Within DFT-HSE06, a neutral O vacancy (site 1 of 3) in LaTeO4F (C2/m) (28-atom cell) is found to have a mean outward relaxation of the nearest neighbours around the defect of -0.014 Å and a maximum atomic displacement in the host lattice of 0.395 Å. Within DFT-r2SCAN, a neutral missing Co atom (next to 8 Co and 4 Pd) in Co3Pd (P4/mmm) (cell size N_atoms = 32) is found to have a mean outward relaxation of the nearest neighbours around the defect of -0.010 Å and a maximum atomic displacement in the host lattice of 0.043 Å. A neutral Al vacancy in AlNbCN (P3m1) (36-atom cell) was studied in DFT-r2SCAN, where its mean outward relaxation of the nearest neighbours around the defect equals 0.313 Å and its maximum atomic displacement in the host lattice equals 0.340 Å. A neutral Te vacancy in Mg2STe (R3m) (64-atom cell) was studied in DFT-r2SCAN, where its mean outward relaxation of the nearest neighbours around the defect equals -0.319 Å and its maximum atomic displacement in the host lattice equals 0.569 Å. Within DFT-r2SCAN, a neutral Cu-on-Pt antisite (next to 11 Cu and 1 Pt) in Pt3Cu8 (C2/m) (33-atom cell) is found to have a mean outward relaxation of the nearest neighbours around the defect of -0.038 Å and a maximum atomic displacement in the host lattice of 0.065 Å. A neutral missing Co atom in Co2Pt (I4/mmm) (cell size N_atoms = 27) was studied in DFT-PBEsol, where its mean outward relaxation of the nearest neighbours around the defect equals 0.008 Å and its maximum atomic displacement in the host lattice equals 0.100 Å. A neutral missing vanadium atom (site 2 of 2) in monoclinic V6C5 (C2/m) (cell size N_atoms = 33) was studied in DFT-r2SCAN, where its mean outward relaxation of the nearest neighbours around the defect equals 0.013 Å and its maximum atomic displacement in the host lattice equals 0.078 Å. A neutral missing O atom (site 3 of 3) in Sr2MnGe2O7 melilite (cell size N_atoms = 48) was studied in DFT-HSE06, where its mean outward relaxation of the nearest neighbours around the defect equals -0.260 Å and its maximum atomic displacement in the host lattice equals 0.332 Å. Within DFT-PBEsol, a neutral missing Sn atom (site 1 of 6) in Sn6GeSi9 (Cm) (cell size N_atoms = 48) (remark: doubtful: a label or description may not fit the structure that was computed) is found to have a mean outward relaxation of the nearest neighbours around the defect of -0.772 Å. Within DFT-r2SCAN, neutral antisite P on the Ga sublattice (site 2 of 2) in In2GaP3 (R3) (cell size N_atoms = 24) is found to have a mean outward relaxation of the nearest neighbours around the defect of 0.052 Å and a maximum atomic displacement in the host lattice of 0.059 Å. A neutral missing La atom in MgLaRu (P31m) (cell size N_atoms = 27) was studied in DFT-r2SCAN, where its mean outward relaxation of the nearest neighbours around the defect equals -0.015 Å and its maximum atomic displacement in the host lattice equals 0.719 Å. Within DFT-r2SCAN, a neutral Nb vacancy in CaB2NbO6 (R-3) (40-atom cell) is found to have a mean outward relaxation of the nearest neighbours around the defect of 0.292 Å and a maximum atomic displacement in the host lattice of 0.406 Å. Within DFT-r2SCAN, neutral antisite Pd on the Mg sublattice in MgPd2As (Pnma) (cell size N_atoms = 32) is found to have a mean outward relaxation of the nearest neighbours around the defect of -0.010 Å and a maximum atomic displacement in the host lattice of 0.140 Å. A neutral missing Hf atom in Sr4HfO6 (R-3c) (cell size N_atoms = 44) was studied in DFT-r2SCAN, where its mean outward relaxation of the nearest neighbours around the defect equals 0.190 Å and its maximum atomic displacement in the host lattice equals 0.232 Å. Within DFT-r2SCAN, neutral antisite Sb on the Ga sublattice in In2GaSb3 (P2_1) (cell size N_atoms = 24) is found to have a mean outward relaxation of the nearest neighbours around the defect of 0.230 Å and a maximum atomic displacement in the host lattice of 0.310 Å. A neutral Mg-on-Al antisite in MgLa2Al (P4/mmm) (32-atom cell) was studied in DFT-r2SCAN, where its mean outward relaxation of the nearest neighbours around the defect equals 0.077 Å and its maximum atomic displacement in the host lattice equals 0.079 Å. Within DFT-r2SCAN, a neutral Ba vacancy in BaPtZn (P63/mmc) (24-atom cell) is found to have a mean outward relaxation of the nearest neighbours around the defect of -0.003 Å and a maximum atomic displacement in the host lattice of 0.096 Å. Within DFT-r2SCAN, a neutral missing Zr atom in MgZrAuAg (F-43m) (cell size N_atoms = 32) is found to have a mean outward relaxation of the nearest neighbours around the defect of -0.373 Å and a maximum atomic displacement in the host lattice of 0.883 Å. Within DFT-r2SCAN, a neutral Ga vacancy (site 4 of 7) in InGa7As3Sb5 (Pm) (32-atom cell) is found to have a mean outward relaxation of the nearest neighbours around the defect of -0.491 Å and a maximum atomic displacement in the host lattice of 2.120 Å. Neutral antisite Zn on the Pt sublattice in Pt2CuZn (I4/mmm) (cell size N_atoms = 32) was studied in DFT-r2SCAN, where its mean outward relaxation of the nearest neighbours around the defect equals -0.016 Å and its maximum atomic displacement in the host lattice equals 0.082 Å. Within DFT-r2SCAN, a neutral Nb-on-Ti antisite in Ti2NbSi2 (P4/mbm) (30-atom cell) is found to have a mean outward relaxation of the nearest neighbours around the defect of 0.024 Å and a maximum atomic displacement in the host lattice of 0.030 Å. A neutral Au vacancy (next to 1 In and 8 Mg) in Mg3Au2In (Pmc21) (24-atom cell) was studied in DFT-r2SCAN, where its mean outward relaxation of the nearest neighbours around the defect equals 0.055 Å and its maximum atomic displacement in the host lattice equals 0.392 Å. Within DFT-r2SCAN, a neutral missing Ga atom in GaAl3P3Sb (P3m1) (cell size N_atoms = 32) is found to have a mean outward relaxation of the nearest neighbours around the defect of -0.051 Å and a maximum atomic displacement in the host lattice of 0.162 Å. Within DFT-r2SCAN, neutral antisite Au on the Pd sublattice in PdAu2Ag5 (Pbam) (cell size N_atoms = 32) is found to have a mean outward relaxation of the nearest neighbours around the defect of 0.020 Å and a maximum atomic displacement in the host lattice of 0.027 Å. Within DFT-PBEsol, a neutral missing Pu atom in PuO (R-3m) (cell size N_atoms = 28) is found to have a mean outward relaxation of the nearest neighbours around the defect of 0.078 Å and a maximum atomic displacement in the host lattice of 0.085 Å. Within DFT-r2SCAN, a neutral missing N atom (next to 1 Ge and 3 Si) in Sn2GeSi3N8 (R3m) (cell size N_atoms = 28) is found to have a mean outward relaxation of the nearest neighbours around the defect of 0.075 Å and a maximum atomic displacement in the host lattice of 0.118 Å. A neutral Al vacancy (6-fold site) in Sc3Cu2Al7 (C2/m) (36-atom cell) was studied in DFT-r2SCAN, where its mean outward relaxation of the nearest neighbours around the defect equals -0.132 Å and its maximum atomic displacement in the host lattice equals 0.159 Å. Within DFT-r2SCAN, a neutral missing Ag atom in AgSnF6 (P-1) (cell size N_atoms = 32) is found to have a mean outward relaxation of the nearest neighbours around the defect of 0.145 Å and a maximum atomic displacement in the host lattice of 0.232 Å. Neutral antisite K on the La sublattice in KLaFe2O6 (P4/mmm) (cell size N_atoms = 40) was studied in DFT-r2SCAN, where its mean outward relaxation of the nearest neighbours around the defect equals 0.082 Å and its maximum atomic displacement in the host lattice equals 0.089 Å. A neutral Bi-on-Sn antisite in In9Sn2Bi (P4/mmm) (24-atom cell) was studied in DFT-r2SCAN, where its mean outward relaxation of the nearest neighbours around the defect equals 0.018 Å. A neutral missing N atom (site 2 of 4) in Y2Sc4AlN7 (R-3m) (cell size N_atoms = 42) was studied in DFT-r2SCAN, where its mean outward relaxation of the nearest neighbours around the defect equals 0.103 Å and its maximum atomic displacement in the host lattice equals 0.104 Å. Within DFT-r2SCAN, a neutral missing Mn atom (site 1 of 2) in Mn4GeS8 (R-3m) (cell size N_atoms = 26) is found to have a mean outward relaxation of the nearest neighbours around the defect of 0.000 Å and a maximum atomic displacement in the host lattice of 0.289 Å.